First-principles data

Calculations on Al vacancy diffusion in ZrAl$_8$C$_7$ [R-3m] (path: the easiest) with r2SCAN on a learned potential's paths yield a migration barrier of 1.32 eV.
With RPA+ on HSE06's orbitals, we obtain for $\mathrm{Zr_{i}}$ diffusion in 3C-SiC (q = +4) (remark: In r2SCAN a form with the displaced host atom further from the guest, or the host further rearranged, lies up to 0.5 eV below the lowest compact form; this method missed its lab check) a migration barrier (in all three dimensions) of 2.62 eV.
Calculations on Ti-vacancy-assisted migration of Ti-site Ga in C54 TiSi$_2$ with r2SCAN yield a migration barrier (along [1 0 -1]) of 3.68 eV, a top of the highest hop in which the guest moves of 2.35 eV and a upper bound on the migration barrier (in all three dimensions) of 4.05 eV.
With r2SCAN, we obtain for Y migration by the vacancy mechanism in GaN (wurtzite, on Ga's site, paired with a vacancy of Ga, charge -3) (remark: this method missed its lab check) a migration barrier (within the (0 0 1) plane) of 2.50 eV.
With r2SCAN, we obtain for Ru migration by the interstitial mechanism in AlN [P63mc] (wurtzite, charge +2) a migration barrier (within the (0 0 1) plane) of 3.28 eV and a upper bound on the migration barrier (in all three dimensions) of 3.80 eV.
Calculations on Y vacancy diffusion in Y$_3$Al$_5$O$_{12}$ garnet (ion charge: 3, path: the easiest) with r2SCAN on a learned potential's paths yield a migration barrier of 2.97 eV.
Calculations on Ru migration by the interstitial mechanism in LiTaO3 [R3c] (rhombohedral, charge +2) with HSE06 yield a migration barrier (in all three dimensions) of 3.08 eV.
With r2SCAN on a learned potential's paths, we obtain for $\mathrm{Si_{i}}$ diffusion in CrB-type YSi (path: the easiest) a migration barrier of 0.77 eV.
Calculations on Si-vacancy-assisted migration of Si-site Al in diamond-cubic Si (q = 0, unpaired electrons: 1) with r2SCAN yield a migration barrier (in all three dimensions) of 1.59 eV.
Calculations on In vacancy diffusion in orthorhombic InVO$_4$ (ion charge: 3, path: the easiest) with r2SCAN on a learned potential's paths yield a migration barrier of 1.94 eV.
Calculations on O vacancy diffusion in β-Ga$_2$O$_3$ (q = +2) with RPA+ on HSE06's orbitals (remark: not checked against measurements) yield a migration barrier (one hop, over the third shortest distance, 2.81 Å) of 2.03 eV.
Calculations on $\mathrm{Ni_{i}}$ diffusion in corundum Al$_2$O$_3$ (q = +2, unpaired electrons: 2) with r2SCAN (remark: By the program's test, r2SCAN's top is a crossing of two electronic states, and not a smooth saddle) yield a migration barrier (in all three dimensions) of 3.44 eV.
Calculations on $\mathrm{P_{i}}$ diffusion in zinc-blende ZnSe (q = +1) with HSE06 yield a migration barrier (in all three dimensions) of 0.83 eV.
Calculations on Sc migration by the vacancy mechanism in HfO2 [P21/c] (monoclinic, on Hf's site, paired with a vacancy of Hf, charge -5) with HSE06 (remark: The guest and the vacancy have formal charges of one sign, so they may repel, and be kept together only by the definition) yield a migration barrier (along [0 0 1]) of 2.42 eV and a top of the highest hop in which the guest moves of 2.39 eV.
With CCSD(T) embedded in RPA+, we obtain for $\mathrm{Ni_{i}}$ diffusion in bulk 2H-MoS$_2$ (q = 0) (remark: The program warned of gap_may_close; The region's orbitals weren't clearly set apart from the rest in both structures, so the two regions may not be alike; It changes RPA+ by unusually much, and no larger region or basis confirmed that; The program warned of embedding_orbital_count_uncertain and gap_may_close; this method missed its lab check) a migration barrier (within the (0 0 1) plane) of 1.43 eV.
Calculations on Sr vacancy diffusion in SrLu$_2$O$_4$ [Cmcm] (ion charge: 2, path: the easiest) with HSE06 on a learned potential's paths yield a migration barrier of 1.18 eV.
Calculations on $\mathrm{Sn_{i}}$ diffusion in zinc-blende GaAs (q = 0) with r2SCAN (remark: The lowest form's or the saddle's largest moves, in the smaller cell and then in HSE06, add up to over 0.8 Å, so HSE06's value is less sure) yield a migration barrier (in all three dimensions) of 0.74 eV.
Calculations on $\mathrm{Li_{i}}$ diffusion in cuprite Cu$_2$O (q = +1) with HSE06 yield a migration barrier (in all three dimensions) of 0.04 eV.
Calculations on $\mathrm{B_{i}}$ diffusion in wurtzite ZnO (q = +3) with r2SCAN yield a migration barrier (within the (0 0 1) plane) of 1.18 eV and a upper bound on the migration barrier (in all three dimensions) of 1.37 eV.
With CCSD(T) embedded in RPA+, we obtain for Br vacancy diffusion in rock-salt NaBr (q = +1) a migration barrier (one hop, over the shortest distance, 4.21 Å) of 0.79 eV.
Calculations on B migration by the interstitial mechanism in ZnS (zinc-blende, charge +3) with r2SCAN (remark: this method missed its lab check) yield a migration barrier (in all three dimensions) of 1.17 eV.
Calculations on $\mathrm{Mg_{i}}$ diffusion in α-quartz SiO$_2$ (q = +2) with CCSD(T) embedded in RPA+ (remark: this method missed its lab check) yield a migration barrier (along [0 0 1]) of 0.09 eV.
With RPA+ on r2SCAN's orbitals, we obtain for In migration by the interstitial mechanism in CdTe (zinc-blende, charge +3) (remark: In r2SCAN a form with the displaced host atom further from the guest, or the host further rearranged, lies up to 0.6 eV below the lowest compact form; r2SCAN's gap at that k-point is only 0.49 eV in one structure, and the RPA is unsure at small gaps; this method missed its lab check) a migration barrier (in all three dimensions) of 0.95 eV.
With HSE06 on a learned potential's paths, we obtain for Ba migration by the vacancy mechanism in BaLa2O4 [Pnma] (charge: 2, path: the easiest) a migration barrier of 0.60 eV.